Calculated properties

Task: estimate the DFT (r2SCAN) result for v_{Hg}^{0} in Na2HgSe2 (I4/mmm, #139) (25-atom simulation cell, with respect to the elemental phases) (remark: doubtful: it includes the strain energy of another functional's geometry).
Answer: ΔEf 2.72 eV

Q: What does PET-OMat-S (machine-learned potential) give for v_{Si}^{0} in IrRhCuSi (F-43m, #216) (32-atom simulation cell, with respect to the elemental phases)?
A: The ΔEf is 3.43 eV.

Task: estimate the PET-OMAD-S (machine-learned potential) result for v_{Ti}^{0} (site 2 of 3) in Ti5Ga2N3 (R-3m, #166) (40-atom simulation cell, with respect to the elemental phases).
Answer: ΔEf 3.44 eV

Q: What does hybrid DFT (HSE06) give for Se_{i}^{0} in ordered Cd0.625Zn0.375Se0.25Te0.75 (R3m, #160) (48-atom simulation cell, with respect to the elemental phases) (remark: doubtful: it includes the strain energy of another functional's geometry)?
A: The ΔEf is 0.90 eV.

Q: What does DFT (PBEsol) give for a neutral Ag vacancy in CaPd2Ag4 (I4/mmm) (28-atom cell, from the pure elements)?
A: The ΔEf is 0.75 eV.

Task: estimate the DFT (r2SCAN) result for a neutral V-on-Ru antisite in VRuIr6 (P4/mmm) (32-atom cell, from the pure elements).
Answer: ΔEf -2.07 eV

Q: What does MACE-MPA-0 (machine-learned potential) give for Sc_{Ga}^{0} (site 2 of 3) in Sc4PdGa3 (Pmm2, #25) (32-atom simulation cell, with respect to the elemental phases)?
A: The ΔEf is 1.52 eV.

Q: What does DFT (PBEsol) give for a neutral S vacancy (site 3 of 3) in Zn2SSe (P1) (36-atom cell, from the pure elements)?
A: The ΔEf is 3.70 eV.

Task: estimate the DFT-LDA result for v_{Se}^{0} (site 5 of 5) in ordered GaTe0.125Se0.625S0.25 (P3m1, #156) (48-atom simulation cell, with respect to the elemental phases) (remark: doubtful: it includes the strain energy of another functional's geometry).
Answer: ΔEf 2.96 eV

Task: estimate the DFT (PBEsol) result for S_{Te}^{0} (next to 3 Hg and 1 Zn) in HgZn2STe2 (P3m1, #156) (24-atom simulation cell, with respect to the elemental phases).
Answer: ΔEf -0.53 eV

Task: estimate the TM result for B_{i}^{0} in IrIn5 (I4/mcm, #140) (in the iridium-rich limit, using a cell of 24 atoms) (remark: doubtful: it includes the strain energy of another functional's geometry).
Answer: ΔEf 1.74 eV

Task: estimate the DFT (r2SCAN) result for a neutral Pd vacancy in CmPd3 (Pm-3m) (32-atom cell, Cm-rich).
Answer: ΔEf 0.33 eV

Q: What does PET-OMat-S (machine-learned potential) give for v_{Zr}^{0} in Zr6AgIn (Pm-3, #200) (32-atom simulation cell, with respect to the elemental phases)?
A: The ΔEf is 2.13 eV.

Task: estimate the MACE-MPA-0 (machine-learned potential) result for v_{Pt}^{0} (site 2 of 3) in TaRh6Pt5 (Cmmm, #65) (36-atom simulation cell, with respect to the elemental phases).
Answer: ΔEf 1.97 eV

Q: What does r²SCAN+D3(BJ) give for v_{Zn}^{0} in Y3Zn2Ga (P4/mmm, #123) (24-atom simulation cell, with respect to the elemental phases)?
A: The ΔEf is 1.48 eV.

Task: estimate the DFT (r2SCAN) result for v_{C}^{0} (next to 2 C) in GeSi8C3 (Pmm2, #25) (48-atom simulation cell, with respect to the elemental phases) (remark: doubtful).
Answer: ΔEf 1.41 eV

Task: estimate the PET-OMAD-S (machine-learned potential) result for a neutral Sn vacancy (site 2 of 4) in Sn4S3Se2Te3 (P3m1) (36-atom cell, from the pure elements) (remark: doubtful: it includes the strain energy of another functional's geometry).
Answer: ΔEf 0.66 eV

Q: What does MACE-MPA-0 (machine-learned potential) give for v_{Ge}^{0} (10-fold site) in ordered Hf0.25Ti0.75Ge0.5Si1.5 (C2, #5) (36-atom simulation cell, with respect to the elemental phases)?
A: The ΔEf is 1.52 eV.

Task: estimate the DFT-LDA result for O_{i}^{0} in HfTi2O6 (Cm, #8) (36-atom simulation cell, with respect to the elemental phases) (remark: doubtful: it includes the strain energy of another functional's geometry).
Answer: ΔEf 0.81 eV

Q: What does PET-OMat-S (machine-learned potential) give for Hf_{i}^{0} in Hf3Ti2Pt3 (P6_3/mcm, #193) (32-atom simulation cell, with respect to the elemental phases)?
A: The ΔEf is 2.85 eV.

Task: estimate the BEEF-vdW result for v_{Cu}^{0} (next to 4 Cu, 4 Mg and 4 Pd) in Mg2Pd3Cu3 (Pmmm, #47) (32-atom simulation cell, with respect to the elemental phases) (remark: doubtful: it includes the strain energy of another functional's geometry).
Answer: ΔEf 0.80 eV

Q: What does DFT-LDA give for v_{Tl}^{0} in Tl2PdBr4 (P4/mmm, #123) (28-atom simulation cell, with respect to the elemental phases) (remark: doubtful: it includes the strain energy of another functional's geometry)?
A: The ΔEf is 2.02 eV.

Q: What does DFT (PBEsol) give for v_{S}^{0} (site 2 of 3) in ordered HfS0.75SeTe0.25 (Pm, #6) (24-atom simulation cell, with respect to the elemental phases) (remark: doubtful: it includes the strain energy of another functional's geometry)?
A: The ΔEf is 4.17 eV.

Task: estimate the WC result for In_{Cu}^{0} in Y3Cu2In3 (P31m, #157) (24-atom simulation cell, with respect to the elemental phases) (remark: doubtful: it includes the strain energy of another functional's geometry).
Answer: ΔEf -0.14 eV